First-principles data

r²SCAN+rVV10 run on BeGeP2 (I-42d), (110) surface, atoms: as cut finished: ionisation energy I at the semilocal level = 5.37 eV, electron affinity (semilocal DFT) = 4.27 eV
r²SCAN+rVV10 run on CuInGeS4 (I-4, No. 82), (110) surface plane (remark: about 0.5 eV more on a face of like energy; a learned potential puts a cut that couldn't be used 0.10 J/m² lower) finished: ionisation energy I at the semilocal level = 5.66 eV, electron affinity (semilocal DFT) = 3.99 eV
r²SCAN+D3 run on SrSb2F12 (P-4m2, No. 115), (001) surface plane finished: ionisation energy I at the semilocal level = 10.98 eV, electron affinity (semilocal DFT) = 4.92 eV
r2SCAN run on Sc3AlO6 (Ia-3), (111) surface finished: ionisation energy I at the semilocal level = 6.66 eV, electron affinity (semilocal DFT) = 2.97 eV